DFT results

SnPt3S8, sheet / TASK / E_vac − E_VBM: 6.52 eV
In3P2As [Cc], (010) slab, 12.6 Å thick / r2SCAN / E_vac − E_VBM: 5.30 eV